hybrid DFT (HSE06) run on Zn2CsRbP2 in No. 164 finished: crystallographic density Dx = 4.114 g/cm^3, mean nearest-neighbour (NN) spacing = 2.816 Å, lattice parameter a = 4.122 Å, lattice parameter c = 11.28 Å, average distance from the Cs site to its 12 nearest neighbors = 3.765 Å
DFT (r2SCAN) run on Sb4SeTe5 in No. 12 finished: crystallographic density Dx = 5.883 g/cm^3, mean nearest-neighbour (NN) spacing = 2.865 Å, lattice parameter a = 19.25 Å, lattice constant b = 4.285 Å, lattice parameter c = 8.435 Å, β (conventional cell) = 102.4 °
DFT (r2SCAN) run on yttrium(III) sulfide in No. 148 finished: crystallographic density Dx = 3.434 g/cm^3, mean nearest-neighbour (NN) spacing = 2.707 Å, lattice parameter a = 6.890 Å, lattice parameter c = 19.34 Å, average distance from the Y site to its 6 nearest neighbors = 2.750 Å; vs experiment: Y2S3 (monoclinic, P21/m): density = 3.87 g/cm³ (theoretical density)
DFT (PBEsol) run on cubic lithium bismuthide in No. 225 finished: crystallographic density Dx = 5.202 g/cm^3, mean nearest-neighbour (NN) spacing = 2.877 Å, lattice parameter a = 6.645 Å, average nearest-neighbor distance around Bi (CN = 8) = 2.877 Å; vs experiment: density = 4.98 g/cm³ (cubic), a = 6.71 Å (DO_3)
DFT (PBEsol) run on Ti4NO in P2/m finished: crystallographic density Dx = 5.115 g/cm^3, mean nearest-neighbour (NN) spacing = 2.074 Å, lattice parameter a = 4.718 Å, lattice constant b = 2.965 Å, lattice parameter c = 5.139 Å, β (conventional cell) = 90.09 °
DFT (r2SCAN) run on CaSbNO2 in No. 46 finished: crystallographic density Dx = 5.560 g/cm^3, mean nearest-neighbour (NN) spacing = 2.105 Å, lattice parameter a = 8.088 Å, lattice constant b = 5.539 Å, lattice parameter c = 5.542 Å, average distance from the Ca site to its 8 nearest neighbors = 2.631 Å
hybrid DFT (HSE06) run on antimony sulfide in No. 11 finished: crystallographic density Dx = 4.268 g/cm^3, mean nearest-neighbour (NN) spacing = 2.516 Å, lattice parameter a = 6.325 Å, lattice constant b = 3.851 Å, lattice parameter c = 10.98 Å, β (conventional cell) = 98.83 °; vs experiment: Sb2S3 (Pnma): density = 4.6 g/cm³ (293 K)
DFT (r2SCAN) run on IrTi5 in No. 65 finished: crystallographic density Dx = 7.379 g/cm^3, mean nearest-neighbour (NN) spacing = 2.688 Å, lattice parameter a = 4.497 Å, lattice constant b = 13.97 Å, lattice parameter c = 3.091 Å, average distance from the Ir site to its 8 nearest neighbors = 2.681 Å
DFT (r2SCAN) run on Al2In5Sb7 in No. 160 finished: crystallographic density Dx = 5.243 g/cm^3, mean nearest-neighbour (NN) spacing = 2.763 Å, lattice parameter a = 4.559 Å, lattice parameter c = 78.15 Å, average distance from the Sb site to its 4 nearest neighbors = 2.792 Å
hybrid DFT (HSE06) run on Ba2AsTaO6 in No. 225 finished: crystallographic density Dx = 7.347 g/cm^3, mean nearest-neighbour (NN) spacing = 2.192 Å, lattice parameter a = 8.274 Å, average distance from the As site to its 6 nearest neighbors = 2.149 Å
DFT (r2SCAN) run on Al3Ti6CN2 in No. 8 finished: crystallographic density Dx = 4.239 g/cm^3, mean nearest-neighbour (NN) spacing = 2.266 Å, lattice parameter a = 5.192 Å, lattice constant b = 8.992 Å, lattice parameter c = 7.065 Å, β (conventional cell) = 104.2 °
DFT (PBEsol) run on tungsten disilicide in No. 70 finished: crystallographic density Dx = 9.968 g/cm^3, mean nearest-neighbour (NN) spacing = 2.580 Å, lattice parameter a = 4.558 Å, lattice constant b = 7.881 Å, lattice parameter c = 8.906 Å, average distance from the W site to its 10 nearest neighbors = 2.614 Å; vs experiment: WSi2 (tetragonal, I4/mmm): density = 9.87 g/cm³ (theoretical density)
r²SCAN+D3(BJ) run on Hf3SSe3Te2 in No. 156 finished: crystallographic density Dx = 7.372 g/cm^3, mean nearest-neighbour (NN) spacing = 2.686 Å, lattice parameter a = 3.795 Å, lattice parameter c = 19.14 Å, average distance from the Hf site to its 6 nearest neighbors = 2.718 Å
DFT (PBEsol) run on CdSiAsN in No. 24 finished: crystallographic density Dx = 5.527 g/cm^3, mean nearest-neighbour (NN) spacing = 2.090 Å, lattice parameter a = 5.159 Å, lattice constant b = 5.752 Å, lattice parameter c = 9.292 Å, average nearest-neighbor distance around As (CN = 4) = 2.445 Å
DFT (r2SCAN) run on Ag2CaGe in No. 166 finished: crystallographic density Dx = 6.296 g/cm^3, mean nearest-neighbour (NN) spacing = 2.795 Å, lattice parameter a = 4.578 Å, lattice parameter c = 14.32 Å, average distance from the Ge site to its 6 nearest neighbors = 2.719 Å
DFT (r2SCAN) run on Nb2TaHfC2 in No. 156 finished: crystallographic density Dx = 10.86 g/cm^3, mean nearest-neighbour (NN) spacing = 2.210 Å, lattice parameter a = 3.156 Å, lattice parameter c = 10.09 Å, average distance from the Hf site to its 3 nearest neighbors = 2.273 Å
DFT (r2SCAN) run on ZnPd2Pt in No. 47 finished: crystallographic density Dx = 13.46 g/cm^3, mean nearest-neighbour (NN) spacing = 2.743 Å, lattice parameter a = 3.876 Å, lattice constant b = 3.881 Å, lattice parameter c = 3.882 Å, average distance from the Zn site to its 12 nearest neighbors = 2.743 Å
DFT (r2SCAN) run on Sc4NiMg3 in No. 229 finished: crystallographic density Dx = 3.088 g/cm^3, mean nearest-neighbour (NN) spacing = 3.007 Å, lattice parameter a = 6.945 Å, average nearest-neighbor distance around Mg (CN = 8) = 3.007 Å, average nearest-neighbor distance around Ni (CN = 8) = 3.007 Å
DFT (r2SCAN) run on Zr2C in P-3m1 finished: crystallographic density Dx = 6.166 g/cm^3, mean nearest-neighbour (NN) spacing = 2.303 Å, lattice parameter a = 3.330 Å, lattice parameter c = 5.452 Å, average distance from the Zr site to its 3 nearest neighbors = 2.303 Å
rVV10 run on antimony triselenide in No. 2 finished: crystallographic density Dx = 5.050 g/cm^3, mean nearest-neighbour (NN) spacing = 2.650 Å, lattice parameter a = 6.628 Å, lattice constant b = 9.126 Å, lattice parameter c = 10.80 Å, average distance from the Se site to its 2 nearest neighbors = 2.663 Å; vs experiment: Sb2Se3 (orthorhombic, Pnma): density = 5.8 g/cm³
DFT (r2SCAN) run on NbTaP2O10 in No. 38 finished: crystallographic density Dx = 4.371 g/cm^3, mean nearest-neighbour (NN) spacing = 1.652 Å, lattice parameter a = 6.593 Å, lattice constant b = 6.588 Å, lattice parameter c = 8.673 Å, average distance from the P site to its 5 nearest neighbors = 1.634 Å
DFT (r2SCAN) run on MgZn3Te4 in P-43m finished: crystallographic density Dx = 5.081 g/cm^3, mean nearest-neighbour (NN) spacing = 2.675 Å, lattice parameter a = 6.204 Å, average distance from the Te site to its 4 nearest neighbors = 2.687 Å
DFT (r2SCAN) run on TaNb3W2Zn2 in I4mm finished: crystallographic density Dx = 12.09 g/cm^3, mean nearest-neighbour (NN) spacing = 2.775 Å, lattice parameter a = 4.644 Å, lattice parameter c = 12.20 Å, average nearest-neighbor distance around Nb (CN = 14) = 2.962 Å, average nearest-neighbor distance around Ta (CN = 14) = 2.959 Å
DFT (r2SCAN) run on Cu3KSSe in No. 156 finished: crystallographic density Dx = 3.875 g/cm^3, mean nearest-neighbour (NN) spacing = 2.379 Å, lattice parameter a = 5.178 Å, lattice parameter c = 6.288 Å, average distance from the K site to its 6 nearest neighbors = 3.341 Å